Computed values

HISS run on AcLuS3 (Cmcm) finished: volume = 24.7 Å³ per atom